We ran transition-state theory on r²SCAN+rVV10 (no better than guessing on published processes) on the initial uptake of tetrakis(dimethylamido)hafnium after the inhibitor aniline (100 Pa; a layer with a one-molecule gap in each cell wherever it stays) on bare W(110) versus methylated amorphous SiO2 (a model of SiOCH), with 2.8 Si-CH3 and 1.4 OH per nm² (precursor at 10 Pa) (remark: this method missed its lab check on sticking probabilities; first steps on ideal surfaces, not a film's selectivity; one patch of a glass that a learned potential made; the slab may have a lower form; this approach missed its lab check on selectivity; uptake on SiOCH is rough; uptake on W(110) may be too high) and found that its log10(R_W(110)/R_SiOCH) for uptake at 150 °C is 0.0, its log10(R_W(110)/R_SiOCH) for uptake at 250 °C is 0.0 and its log10(R_W(110)/R_SiOCH) for uptake at 350 °C is 0.0.